First-principles data

PtPdCo6Ti8 (space group P2/m, #10) was studied in PBEsol (remark: doubtful), where its density equals 8.041 g/cm³, its mean distance to the nearest neighbour equals 2.505 Å, its lattice constant a equals 7.291 Å, its lattice constant b equals 4.251 Å, its lattice constant c equals 7.312 Å and its β of the conventional cell equals 108.9 °.
Within r²SCAN, Al3PdCa2SrGe2 (space group Amm2, #38) is found to have a density of 4.336 g/cm³, a mean distance to the nearest neighbour of 2.798 Å, a lattice constant a of 4.448 Å, a lattice constant b of 12.28 Å, a lattice constant c of 7.018 Å and a mean distance from Ca to its 15 nearest neighbours of 3.327 Å.
HgPb4SnSe6 (space group C2, #5) was studied in r²SCAN, where its density equals 7.923 g/cm³, its mean distance to the nearest neighbour equals 2.916 Å, its lattice constant a equals 7.472 Å, its lattice constant b equals 12.89 Å, its lattice constant c equals 7.506 Å and its β of the conventional cell equals 109.8 °.
NbTiPbBaO6 (space group I4/mmm, #139) was studied in r²SCAN, where its density equals 7.381 g/cm³, its mean distance to the nearest neighbour equals 2.160 Å, its lattice constant a equals 5.697 Å, its lattice constant c equals 16.12 Å, its mean distance from Pb to its 12 nearest neighbours equals 2.856 Å and its mean distance from Ba to its 12 nearest neighbours equals 2.847 Å.
Within HSE06, ordered BeMg0.5Zn0.5Ge2N4 (space group Pm, #6) is found to have a density of 5.110 g/cm³, a mean distance to the nearest neighbour of 1.852 Å, a lattice constant a of 5.299 Å, a lattice constant b of 6.194 Å, a lattice constant c of 5.327 Å and a β of the conventional cell of 108.5 °.
TiAgCuMgS4 (space group I-4, #82) was studied in r²SCAN, where its density equals 3.671 g/cm³, its mean distance to the nearest neighbour equals 2.340 Å, its lattice constant a equals 5.581 Å, its lattice constant c equals 10.80 Å, its mean distance from Ag to its 4 nearest neighbours equals 2.539 Å and its mean distance from Cu to its 4 nearest neighbours equals 2.306 Å.
ZnPb3Si2 (space group Pn-3m) was studied in r²SCAN, where its density equals 7.634 g/cm³, its mean distance to the nearest neighbour equals 2.972 Å, its lattice constant a equals 6.863 Å, its mean distance from Zn to its 4 nearest neighbours equals 2.972 Å and its mean distance from Pb to its 4 nearest neighbours equals 2.972 Å.
Within PBEsol, ordered Nb2Te2.5S0.5 (space group Cm, #8) is found to have a density of 7.213 g/cm³, a mean distance to the nearest neighbour of 2.662 Å, a lattice constant a of 15.28 Å, a lattice constant b of 3.518 Å, a lattice constant c of 10.31 Å and a β of the conventional cell of 120.1 °.
Ta3Sc3CdMg2 (space group Fmm2, #42) was studied in PBEsol, where its density equals 7.753 g/cm³, its mean distance to the nearest neighbour equals 2.887 Å, its lattice constant a equals 4.081 Å, its lattice constant b equals 12.36 Å, its lattice constant c equals 14.25 Å and its mean distance from Mg to its 12 nearest neighbours equals 3.117 Å.
Within PBEsol, PtCo (space group P-1, #2) is found to have a density of 16.29 g/cm³, a mean distance to the nearest neighbour of 2.553 Å and a mean distance from Co to its 12 nearest neighbours of 2.625 Å. As measured, PtCo (P4/mmm) has a density of 15.5 g/cm³.
Within HSE06, CdKFBr2 (space group P21/m, #11) is found to have a density of 3.713 g/cm³, a mean distance to the nearest neighbour of 2.499 Å, a lattice constant a of 7.581 Å, a lattice constant b of 4.136 Å, a lattice constant c of 9.995 Å and a β of the conventional cell of 109.5 °.
Within PBEsol, Ti4Eu3BaO10 (space group I4/mmm, #139) is found to have a density of 6.725 g/cm³, a mean distance to the nearest neighbour of 2.101 Å, a lattice constant a of 5.531 Å, a lattice constant c of 15.25 Å, a mean distance from Ba to its 8 nearest neighbours of 2.709 Å and a mean distance from Eu to its 8 nearest neighbours of 2.689 Å.
Within r²SCAN, ordered Hf0.75Ti0.25Zr2N (space group C2/m, #12) is found to have a density of 7.984 g/cm³, a mean distance to the nearest neighbour of 2.199 Å, a lattice constant a of 10.92 Å, a lattice constant b of 9.895 Å, a lattice constant c of 5.449 Å and a β of the conventional cell of 104.7 °.
Within HSE06, ZnCdIn2Ga2Se4Te4 (space group C2) is found to have a density of 5.331 g/cm³, a mean distance to the nearest neighbour of 2.536 Å, a lattice constant a of 8.817 Å, a lattice constant b of 11.50 Å, a lattice constant c of 8.437 Å and a β of the conventional cell of 90.48 °.
Sn2Cu2InYS6 (space group C2, #5) was studied in r²SCAN, where its density equals 4.891 g/cm³, its mean distance to the nearest neighbour equals 2.433 Å, its lattice constant a equals 12.61 Å, its lattice constant b equals 3.967 Å, its lattice constant c equals 10.32 Å and its β of the conventional cell equals 90.78 °.
Within PBEsol, Sb4As2SeS2 (space group C2/m, #12) is found to have a density of 5.610 g/cm³, a mean distance to the nearest neighbour of 2.707 Å, a lattice constant a of 13.28 Å, a lattice constant b of 3.936 Å, a lattice constant c of 10.10 Å and a β of the conventional cell of 119.1 °.
Mn7AsP3 (space group P-6m2, #187) was studied in r²SCAN, where its density equals 6.348 g/cm³, its mean distance to the nearest neighbour equals 2.368 Å, its lattice constant a equals 7.064 Å, its lattice constant c equals 3.343 Å, its mean distance from P to its 8 nearest neighbours equals 2.471 Å and its mean distance from As to its 8 nearest neighbours equals 2.406 Å.
Within HSE06, Zn3SiGe2P6 (space group C2, #5) is found to have a density of 3.897 g/cm³, a mean distance to the nearest neighbour of 2.318 Å, a lattice constant a of 12.26 Å, a lattice constant b of 5.348 Å, a lattice constant c of 7.683 Å and a β of the conventional cell of 110.0 °.
Within r²SCAN+D3(BJ), ordered Zr0.5Ti0.5NbI6 (space group C2/m, #12) is found to have a density of 5.332 g/cm³, a mean distance to the nearest neighbour of 2.834 Å, a lattice constant a of 14.60 Å, a lattice constant b of 12.54 Å, a lattice constant c of 7.236 Å and a β of the conventional cell of 119.7 °.
Within r²SCAN, ordered Hf2.5Zr0.5GaO (space group Amm2, #38) is found to have a density of 11.74 g/cm³, a mean distance to the nearest neighbour of 2.363 Å, a lattice constant a of 8.636 Å, a lattice constant b of 3.406 Å, a lattice constant c of 11.11 Å and a mean distance from Zr to its 2 nearest neighbours of 2.263 Å.
Tl2YRbI6 (space group R3, #146) was studied in r²SCAN, where its density equals 4.569 g/cm³, its mean distance to the nearest neighbour equals 3.190 Å, its lattice constant a equals 8.680 Å, its lattice constant c equals 22.47 Å and its mean distance from Tl to its 6 nearest neighbours equals 3.530 Å.
Within HSE06, Sb4SiSe4S4 (space group Imm2, #44) is found to have a density of 4.452 g/cm³, a mean distance to the nearest neighbour of 2.450 Å, a lattice constant a of 7.945 Å, a lattice constant b of 8.040 Å, a lattice constant c of 11.20 Å and a mean distance from Se to its nearest neighbour of 2.493 Å.
Within HSE06, ordered Na0.75Li0.25O (space group Amm2, #38) is found to have a density of 2.083 g/cm³, a mean distance to the nearest neighbour of 1.822 Å, a mean distance from Li to its 4 nearest neighbours of 2.013 Å and a mean distance from Na to its 4 nearest neighbours of 2.256 Å.
Al6Ag2AsP3Te4 (space group Fmm2, #42) was studied in HSE06, where its density equals 4.288 g/cm³, its mean distance to the nearest neighbour equals 2.508 Å, its lattice constant a equals 8.140 Å, its lattice constant b equals 8.143 Å, its lattice constant c equals 24.67 Å and its mean distance from As to its 4 nearest neighbours equals 2.479 Å.
Within r²SCAN, ordered PbGe4Se1.5S0.5Te3 (space group Cm, #8) is found to have a density of 6.146 g/cm³, a mean distance to the nearest neighbour of 2.724 Å, a lattice constant a of 34.18 Å, a lattice constant b of 4.148 Å, a lattice constant c of 7.796 Å and a β of the conventional cell of 96.98 °.
Within r²SCAN, HfNb3Pt4Ge4 (space group Pm) is found to have a density of 13.08 g/cm³, a mean distance to the nearest neighbour of 2.544 Å, a lattice constant a of 6.511 Å, a lattice constant b of 3.944 Å, a lattice constant c of 7.556 Å and a β of the conventional cell of 90.24 °.
zircon-type VScO4 was studied in HSE06, where its density equals 3.773 g/cm³, its mean distance to the nearest neighbour equals 1.768 Å, its lattice constant a equals 6.788 Å, its lattice constant c equals 6.109 Å and its mean distance from Sc to its 8 nearest neighbours equals 2.251 Å. Experimentally, VScO4 (I41/amd) has a density of 3600 kg/m³, or 3.6 g/cm³ and a = 6.777, c = 6.134 Å (X-ray powder diffraction).
Al3Sb2As (space group Cmcm, #63) was studied in r²SCAN, where its density equals 5.106 g/cm³, its mean distance to the nearest neighbour equals 2.702 Å, its lattice constant a equals 12.11 Å, its lattice constant b equals 6.936 Å, its lattice constant c equals 6.183 Å and its mean distance from As to its 6 nearest neighbours equals 2.659 Å.
Within PBEsol, Fe4Pt3Re (space group Fmm2, #42) (remark: not the ground state; doubtful) is found to have a density of 16.02 g/cm³, a mean distance to the nearest neighbour of 2.540 Å, a lattice constant a of 5.329 Å, a lattice constant b of 8.473 Å, a lattice constant c of 9.136 Å and a mean distance from Re to its 12 nearest neighbours of 2.631 Å.
HfCu2Se3 (space group P21/m, #11) was studied in r²SCAN, where its density equals 7.053 g/cm³, its mean distance to the nearest neighbour equals 2.428 Å, its lattice constant a equals 6.380 Å, its lattice constant b equals 3.808 Å, its lattice constant c equals 10.52 Å and its β of the conventional cell equals 92.36 °.
Within PBEsol, Ca4Co3NiO4 (space group Fmmm) is found to have a density of 4.523 g/cm³, a mean distance to the nearest neighbour of 1.998 Å, a lattice constant a of 7.102 Å, a lattice constant b of 7.131 Å, a lattice constant c of 13.33 Å and a mean distance from Ni to its 2 nearest neighbours of 1.788 Å.
Within r²SCAN, Ni5Ag4 (space group C2/m, #12) is found to have a density of 9.831 g/cm³, a mean distance to the nearest neighbour of 2.516 Å, a lattice constant a of 9.685 Å, a lattice constant b of 2.773 Å, a lattice constant c of 9.732 Å and a β of the conventional cell of 110.4 °.